DFT results

* single Tl atom inserted into an amorphous SiN:H network with 20 at.% H, charge +2, mean over cells' lowest sites: DFT-r2SCAN (remark: the glass is a bond-switching model; charge or spin leaves the guest in some cells; the guest binds to a flaw of the glass in some cells) Bader charge of Tl 0.70 e, net spin moment 1 μB